Calculated properties

CaUH5 (P4/mmm) by DFT (r2SCAN) => energy of formation -0.53 eV per atom
VMnSi4 (P4/mmm) by DFT (PBE) => energy of formation -0.38 eV per atom
BiMn2O2(PO4) (Pnma) by r2SCAN+U => energy of formation -2.16 eV per atom
Ca2LuF7 (P-1) by DFT (r2SCAN) => energy of formation -4.26 eV per atom
ordered Cs0.5Na0.5Sn (C2/c) by DFT (PBE) => energy of formation -0.26 eV per atom
Na3Ti6NbO16 (P21/m) by r2SCAN+rVV10 => energy of formation -3.07 eV per atom
Zr6AlSi (Pm-3) by DFT (r2SCAN) => energy of formation -0.30 eV per atom
Cs3(OH)3·2H2O (Amm2) by r2SCAN+rVV10 => energy of formation -1.36 eV per atom
ErHg (Pm-3m) by DFT (PBE) => energy of formation -0.50 eV per atom
CaSO4 (P213) by DFT (r2SCAN) => energy of formation -2.27 eV per atom [measured: CaSO4 (Cmcm): formation enthalpy = -1434.5 kJ/mol (298 K, anhydrous)]
NaMg2GaS4 (I-42m) by DFT (r2SCAN) => energy of formation -1.37 eV per atom
Ni4AlAs2 (P4_2/mnm) by DFT (r2SCAN) => energy of formation -0.10 eV per atom